DFT results

monoclinic HfO2 (P21/c), La on Hf's site, charge 0, spin 1/2, about C1 symmetry, nucleus: Hf with 7 O at 2.00 to 2.30 Å, 2.1 Å from the atom with the most spin by hybrid DFT (HSE06) => Voronoi atomic spin population ρ -0.013 electrons, s-projected spin magnetization within the atom's PAW sphere -0.001 electrons, atomic d spin population ρ_d (PAW sphere) -0.013 electrons
elemental silicon (Si), (Al_Si–In_Si) defect complex, charge -1, spin 1/2, about C3v symmetry, nucleus: Si with 4 Si at 2.35 to 2.36 Å, 5.81 Å from the atom with the most spin, mean of 3 alike by hybrid DFT (HSE06) => Voronoi atomic spin population ρ 0.012 electrons, s-projected spin magnetization within the atom's PAW sphere 0.001 electrons, p-projected spin magnetization within the atom's PAW sphere 0.005 electrons
4H-SiC (P63mc), interstitial C next to interstitial H, 4H polytype, charge 0, spin 1/2, about Cs symmetry, nucleus: Si with 4 C at 1.78 to 1.90 Å, 1.78 Å from the atom with the most spin by DD-PBE0 on HSE06 geometries => Voronoi atomic spin population ρ 0.032 electrons
beta-trisilicon tetranitride, V_N center, charge -2, spin 1/2, on the N site with 3 Si at a mean 1.74 Å, about Cs symmetry, nucleus: Si with 3 N at 1.79 to 1.82 Å and 1 Si at 2.47 Å, 2.47 Å from the atom with the most spin, mean of 2 alike by hybrid DFT (HSE06) => Voronoi atomic spin population ρ 0.187 electrons, s-projected spin magnetization within the atom's PAW sphere 0.009 electrons, p-projected spin magnetization within the atom's PAW sphere 0.033 electrons, atomic d spin population ρ_d (PAW sphere) 0.022 electrons
α-quartz silicon(IV) oxide (P3_221), (Mg_Si–N_O) defect complex, charge +2, spin 1/2, about C1 symmetry, nucleus: Si with 4 O at 1.60 to 1.69 Å, 2.65 Å from the atom with the most spin by DD-PBE0 on HSE06 geometries => Voronoi atomic spin population ρ 0.021 electrons